DFT results

[rev-vdW-DF2//r2SCAN+rVV10] initially clean w-ZnO(10-10) after exchanging 1.5 O per nm² for 2 Br each, removal of one surface atom as ZnBr2(g), cell area 1.34 nm² (remark: not checked against measurements; an upper bound): E_rem, lowest value among the sites found, any ligands sourced from the surface = 3.14 eV